Simulation summary

## corundum (Al2O3), Mg_{Al}-Zr_{Al} associate, in its lowest form at each charge
HSEsol results
remark: not checked against measurements
(+/0) thermodynamic transition level above the valence band edge: 0.35 eV
linear pressure coefficient of ε(+1/0) − E_VBM: -7 meV/GPa
d[EC − ε(+1/0)]/dP: 56 meV/GPa

## amorphous In-Zn oxide (In:Zn = 1:1), O atom (neighbours Zn at 1.92 Å (which has 4 O), In at 2.16 Å (6 O), In at 2.26 Å (5 O), In at 2.28 Å (6 O)), defect-free, quenched sample 7, 1 eV broadening, energy scale calibrated to ZnO's measured peak
LAK with a full core hole on r2SCAN geometries results
remark: such values missed their lab check; a learned potential made the glass
photon energy at which the O K-edge absorption cross section first reaches 0.25 Mb: 531.62 eV
centroid energy of the O K-edge absorption spectrum between 528 and 548 eV: 538.38 eV
photon energy of the 1st of 3 absorption maxima at the oxygen K edge: 533.6 eV
energy of the 2nd of 3 maxima in the oxygen K-edge X-ray absorption spectrum: 539.9 eV
oxygen K-edge NEXAFS peak position (3rd peak out of 3): 544.9 eV

## C on Ga's site with added H near the interface of Al2O3 on GaN(0001), 5.9 Å into the GaN from interface 1, the Ga face, (0001), of GaN against Al2O3
DFT-HSE06 results
remark: one site in one model; the passivant doesn't stay bonded at the defect
net spin polarization N↑ − N↓ in charge state +2: 0.00 Bohr magnetons

## water-induced Al–N bond scission in aqueous AlCl2(H2O)-NHAl(OH)2(H2O) (a molecular model of AlN), 3 further explicit waters, in pure water, hydrolysis
ωB97M-V/SMD//B3LYP-D4 results
remark: this method missed its lab check; the metal has fewer neighbors than in many solids, so may react far more easily than its film; the metal may hold too few waters; ωB97M-V's barriers on metals are below measured ones; forms with a further bridge, which can be much lower, were left out
gas-phase electronic energy component of the Gibbs free energy of activation at 25 °C: 89.0 kJ/mol
solvation contribution to the Gibbs free energy of activation (implicit solvent, 25 °C): -18.1 kJ/mol
zero-point vibrational energy (ZPVE) contribution to the Gibbs energy of activation at 25 °C: -8.4 kJ/mol
thermal enthalpy contribution to the Gibbs free energy of activation at 25 °C: 0.0 kJ/mol
−TΔ‡S (25 °C): -0.3 kJ/mol

## InP (space group F-43m), P recoil, bonded to 4 In, 144-atom cell at 0 K, kicked about 3° off [111], 68° from pointing at a bonded neighbour, on a line that passes 2.2 Å from the In atom 4.4 Å ahead, one trajectory after a recoil of 9.09 eV
DFT-r2SCAN results
remark: not checked against measurements
stored energy of the relaxed damage: 5.24 eV

## ZnInGaO4 (space group R3m), Fe_{In}, ordered model, charge +1, 4 unpaired electrons, no free-carrier scattering, 1e20 defects/cm³, averaged over directions
HSE06 (partly with r2SCAN force constants) + T-matrix and Boltzmann transport results
remark: the same calculation in r2SCAN missed its lab check on dopants that give free carriers; the defect's scattering is probably a little low; leaves out scattering by the defect's spin or reorientation; the change in the bonds probably reaches beyond the atoms calculated; the real, disordered material conducts heat much less well
κL at 200 K: 34.0 W/m·K
κL at 400 K: 15.2 W/m·K
κL at 600 K: 9.86 W/m·K

## CHCNH2 on the mixed cobalt/silicon-terminated CoSi2 (110) surface
detailed balance with unit sticking on RPBE//rev-vdW-DF2 results
remark: the same calculation in rev-vdW-DF2 missed its lab check on binding energies
common logarithm of the desorption rate coefficient k_des in s⁻¹ at 200 °C: -3.2
common logarithm of the desorption rate coefficient k_des in s⁻¹ at 300 °C: 0.6
common logarithm of the desorption rate coefficient k_des in s⁻¹ at 400 °C: 3.2

## 4H-SiC (space group P63mc), B on Si's site next to O on C's site, 4H polytype, charge 0, Cs symmetry
RPBE at r2SCAN's lattice results
mean B–C distance (defect B to 3 C neighbours): 1.643 Å
mean O–Si distance (defect O to 3 Si neighbours): 1.857 Å

## amorphous AlOF, ligand transfer F* + Zn(C2H5)2 → C2H5* + ZnF(C2H5), which hands C2H5 to a top Al atom (originally bonded to 4 F and 2 O), 1.39 nm² cell
rev-vdW-DF2//r2SCAN+rVV10 results
remark: not checked against measurements; one site of one small amorphous model; the ligand ends on another atom; the starting site has a lower form
energy change from the most tightly bound state found to the separated products: 2.19 eV

## one S atom on free-standing monolayer h-BN with a four-atom hole (one N and its three neighbours) whose 6 rim atoms are replaced by O, at the transition state for passing through
RPBE-D3(0) on r2SCAN+rVV10 geometries results
remark: a lower path may be missing
total spin moment Ms: 2 Bohr magnetons

## H at the Σ3 (111)[1-10] symmetric tilt grain boundary in bcc W, 1.44 solute atoms per nm²
DFT-PBEsol results
remark: the same calculation in r2SCAN missed its lab check
segregation energy at the most favorable segregation site, referenced to the lowest-energy bulk W site (negative means segregation is favorable): -1.21 eV

## β-Si3N4, Ge_{Si}-O_{N} associate, in its lowest form at each charge
DD-r2SCAN results
remark: not checked against measurements
lowest principal value of the elastic dipole tensor for q = +1, EF = E_VBM (positive = expansive): 3.6 eV
second-largest principal value of the elastic dipole tensor Pij at q = +1 with the Fermi level at the valence band edge (positive sign for expansion): 5.0 eV
largest principal value of the elastic dipole tensor in charge state +1 with the Fermi level at the VBM (positive for lattice expansion): 5.0 eV

## clean Cu(100) surface after addition of 1.0 Cl/nm², recoil ejection of Cu from the surface, kick along the outward normal to the Cu atom, which has 8 Cu-Cu and 1 Cu-Cl bonds to the surface and lies 1.67 Å below the highest atom, 1.01 nm² cell at 0 K, one trajectory after a recoil of 5.337 eV
r2SCAN molecular dynamics results
potential energy gained by the system at time 143.52 fs: 4.46 eV
potential energy gained by the system at time 188.17 fs: 4.45 eV

## ordered ZnSe0.25S0.75 (space group P-43m), Be_{Zn}, an ordered alloy, with the pure elements as reservoirs
rev-vdW-DF2 with HSE06 band edges results
remark: not checked against measurements
ΔHf (EF = E_VBM + Eg/2): -0.42 eV
stable charge state q at midgap EF: 0.00 e

## the aqueous reaction CH3C(O)OOH + Si(NH2)3(SiH3) → CH3COOH + Si(NH2)3(OSiH3), undissociated molecules at 1 mol/L in pure water, no explicit solvent
DLPNO-CCSD(T)/CBS//B3LYP-D4 plus ωB97M-V/SMD solvation results
remark: checked against only a few measurements
change in Gibbs energy on reaction at 25 °C: -556.8 kJ/mol

## clean (110) face of GaSb, reaction Al (adatom) + Ga (top layer) → Al (top layer) + Ga (adatom) (incorporation of an adatom), 1.58 nm² cell
r2SCAN+rVV10 results
average bond length between the Al adatom and the host atoms: 2.96 Å
average Al–substrate bond length for Al incorporated in the top layer: 2.67 Å